DFT results

monoclinic ordered BaTe0.5Se0.25S0.25 [P2/m, #10], free holes
functional: r2SCAN + spin-orbit coupling
S (300 K, doping 1e+18 cm⁻³): 432 uV/K
S (300 K, doping 1e+19 cm⁻³): 243 uV/K
S (300 K, doping 1e+20 cm⁻³): 106 uV/K
S (300 K, doping 1e+21 cm⁻³): 48 uV/K

rhombohedral BaMg2(PO4)2 [R-3, #148], free holes
functional: r2SCAN + spin-orbit coupling
S (300 K, doping 1e+18 cm⁻³): 715 uV/K
S (300 K, doping 1e+19 cm⁻³): 517 uV/K
S (300 K, doping 1e+20 cm⁻³): 324 uV/K
S (300 K, doping 1e+21 cm⁻³): 154 uV/K

kesterite-type copper magnesium tin selenide, free holes
functional: HSE06 + spin-orbit coupling
S (300 K, doping 1e+18 cm⁻³): 513 uV/K
S (300 K, doping 1e+19 cm⁻³): 318 uV/K
S (300 K, doping 1e+20 cm⁻³): 152 uV/K
S (300 K, doping 1e+21 cm⁻³): 67 uV/K

tetragonal CuZn2AlS4 [I-42m, #121], free holes
functional: HSE06 + spin-orbit coupling
S (300 K, doping 1e+18 cm⁻³): 556 uV/K
S (300 K, doping 1e+19 cm⁻³): 363 uV/K
S (300 K, doping 1e+20 cm⁻³): 200 uV/K
S (300 K, doping 1e+21 cm⁻³): 95 uV/K

rhombohedral BaTa2O3(AsO4)2 [R-3m, #166], mobile electrons
functional: HSE06 + spin-orbit coupling
S (300 K, doping 1e+18 cm⁻³): -511 uV/K
S (300 K, doping 1e+19 cm⁻³): -312 uV/K
S (300 K, doping 1e+20 cm⁻³): -119 uV/K
S (300 K, doping 1e+21 cm⁻³): -45 uV/K

orthorhombic bismuth tungstate [Pca21, #29], mobile electrons
functional: r2SCAN + spin-orbit coupling
S (300 K, doping 1e+18 cm⁻³): -543 uV/K
S (300 K, doping 1e+19 cm⁻³): -346 uV/K
S (300 K, doping 1e+20 cm⁻³): -160 uV/K
S (300 K, doping 1e+21 cm⁻³): -37 uV/K

orthorhombic Cu2SnO3 [Imm2, #44], mobile electrons
functional: r2SCAN + spin-orbit coupling
remark: The undoped crystal's own electrons and holes change the coefficient by 10 μV/K or more up to 10²¹ per cm³ at 300 K, up to 10²¹ at 600 K and up to 10²¹ at 900 K, and the second set's often at heavier doping and lower temperature too. Those values hang on the overlap, and on giving electrons and holes the same relaxation time. r2SCAN can close a real gap. HSE06 gives these bands no gap
S (300 K, doping 1e+18 cm⁻³): -14 uV/K
S (300 K, doping 1e+19 cm⁻³): -14 uV/K
S (300 K, doping 1e+20 cm⁻³): -20 uV/K
S (300 K, doping 1e+21 cm⁻³): -53 uV/K

tetragonal ordered ZnGe0.5Si0.5N2 [I-42m, #121], mobile electrons
functional: r2SCAN + spin-orbit coupling
S (300 K, doping 1e+18 cm⁻³): -324 uV/K
S (300 K, doping 1e+19 cm⁻³): -145 uV/K
S (300 K, doping 1e+20 cm⁻³): -39 uV/K